1. amorphous InZnO_x (In/Zn = 1/1), O atom (bonded to 1 In and 3 Zn; 2.87 Å from the defect) at an O vacancy (charge 0; the missing O was bonded to 1 In and 3 Zn; nearest metals In at 1.7 Å, Zn at 1.7 Å, Zn at 1.7 Å, Zn at 2.6 Å and Zn at 3.3 Å): HSE06 on r2SCAN geometries (remark: such values missed their lab check; a learned potential made the glass) C_Q(¹⁷O) 2.47 MHz
2. aq. HO2⁻ oxidation of Ge(OH)3-SnH3 (Ge-Sn bond, cluster model for GeSn), reactants plus 3 explicit H2O, etchant conc. 1 M, multistep oxidative route: ωB97M-V/SMD//B3LYP-D4 (remark: this method missed its lab check) ΔE_elec of the reactant complex vs. separated reactants -61.8 kJ/mol, relative electronic energy of TS1 (Ge–O bond forming, separated reactants = 0) -48.9 kJ/mol, electronic energy of INT (adduct) relative to infinitely separated reactants -65.9 kJ/mol, electronic energy of the second transition state relative to the separated reactants (Sn-O forms, Ge-Sn breaks, O-O breaks and 2 H transfers) -4.8 kJ/mol, electronic energy of the post-reaction complex with respect to the separated reactants -424.2 kJ/mol